First-principles data

rev-vdW-DF2 run on (CH3)3CNH adsorbed on the Mo(321) surface (remark: this method missed its lab check) finished: formation energy E_f with respect to gaseous CH4, NH3 and H2 = 0.61 eV
optB88-vdW//rev-vdW-DF2 run on reaction CHC* → CH* + C* on Ni/Si-terminated NiSi(010) (axes b < a < c) (remark: not checked against measurements) finished: Δ_rE for separately adsorbed species = -0.18 eV
optB88-vdW//rev-vdW-DF2 run on H-transfer step from adsorbed CH2CHO to the Cu(111) surface, CH2CHO* → CHCHO* + H* (remark: the same calculation in rev-vdW-DF2 missed its lab check) finished: reaction barrier measured from the adsorbed reactant = 1.20 eV
DFT (r2SCAN) run on tetragonal (P42/nmc) Hf0.5Zr0.5O2 with Y on 6.25% of the cation sites and compensating vacancies on 1.56% of the O sites, clamped to the polar phase's (111) plane at 0% biaxial strain, in its own lowest orientation, one quasi-random Hf15Zr15Y2O63 cell (remark: the same calculation in r2SCAN+rVV10 missed its lab check) finished: mean static relative permittivity at constant strain = 45.5, strain-clamped static relative permittivity normal to the film, c axis at about 55° to the normal = 42.5, lowest eigenvalue of the clamped static dielectric tensor = 20.3, intermediate principal low-frequency dielectric constant at constant strain, ionic plus electronic = 56.0, ε_max^S (static, largest principal value) = 60.0
HSE06 (partly with r2SCAN force constants) + T-matrix and Boltzmann transport run on diamond (C), substitutional Cu dopant, charge state -1, 2 unpaired electrons, free-carrier scattering neglected (remark: the same calculation in r2SCAN missed its lab check on dopants that give free carriers; leaves out scattering by the defect's spin or reorientation; rough, as it's largely extrapolated to long waves; rough, as its spin state depends on the k-points) finished: κ_L at room temperature with 1 × 10²¹ defects/cm³ = 136 W m-1 K-1
DFT (r2SCAN) run on F_i in an a-HfO2 stack between TiN(001) electrodes with 5.2 O/nm² in excess, z = 8.8 Å from the electrode's outer plane, interface 1, within a-HfO2, 8.6×10¹³ cm⁻² (remark: one site in one model) finished: defect charge state q at the Fermi level of the electrode = -1 e, number of electrons the electrode gains from the defect, from Bader analysis = -0.30, Q_Bader(F) = -0.77 e, shortest bond distance from the F atom, to a neighboring Hf = 2.05 Å
transition-state theory on rev-vdW-DF2//r2SCAN+rVV10 run on pristine W(110), reaction [C2H5O]* + HfCp2Me2 → Me* + [C2H5O]Hf(C5H5)2Me (HfCp2Me2 = bis(cyclopentadienyl)dimethylhafnium) at a full inhibitor layer of ethanol (bound by EtOH → C2H5O* + ½ H2; 6.7 per nm²), less one molecule per cell,, 10 Pa gas pressure, 1.48 nm² cell (remark: not checked against measurements; the reference layer relaxed to a lower form; the separated products may be too high; with estimated vibrations) finished: Arrhenius desorption energy E_des of the gaseous product, T = 250 °C = 0.99 eV, log10 k_des (k_des in s⁻¹) for the gaseous product at 250 °C = 11.8
r2SCAN+rVV10 run on CF2/β-Ga2O3(010) (clean surface), molecular adsorption, coverage 0.73 nm⁻² (remark: the surface is metastable, as it has a lower form; at best metastable, as a reacted form is lower in r2SCAN+rVV10; a bond of the surface opens) finished: net charge of the adsorbed species by Bader partitioning = 0.14 e, shift in the local vacuum level above the surface upon adsorption = 0.40 eV
RPBE on r2SCAN geometries run on TiSi2 [No. 70], Fe on Ti's site at the stacking fault on (001), fault vector 1/4[110], cell axes ordered b < a < c (remark: not checked against measurements; this method finds another magnetic state) finished: ΔE_seg (site adjacent to the fault plane, nearest position, negative = segregation favored) = -0.076 eV, segregation energy at the lowest-energy site near the fault (negative = bound) = -0.110 eV
r2SCAN+rVV10 run on HfO2 (Pca2₁) doped with Ce at 6.25% of the cation sublattice, lattice-matched to the polar phase's (001) plane under -3% biaxial strain, own minimum-energy orientation, cation disorder from a single Hf30Ce2O64 SQS (remark: not checked against measurements) finished: relative energy (polar Pca2_1 film = 0) = -64.7 meV per formula unit
DD-PBE0 on HSE06 geometries run on c-In2O3, complex of O-site N and O-site N, charge +3, spin 1/2, about C1 symmetry, nucleus: O with 4 In at 2.12 to 2.23 Å, 2.82 Å from the atom with the most spin finished: isotropic ¹⁷O hyperfine constant A_iso = -0.39 MHz, A_dip(¹⁷O) (A∥ = A_iso + 2A_dip) = -4.05 MHz, electric quadrupole interaction constant eQV_zz/h of O-17 = -1.75 MHz, net unpaired spin inside the atomic Voronoi polyhedron = 0.023 electrons
DFT (r2SCAN) run on O interstitial in amorphous InGaZnO4, charge -2, as an oxide ion, with O bonded to Zn at 1.91 Å, In at 2.06 Å, Zn at 2.18 Å, In at 2.23 Å (remark: a learned potential made the glass) finished: highest harmonic LVM wavenumber of the defect in a rigid host = 658 cm-1, net Bader charge of that oxygen atom = -1.30 e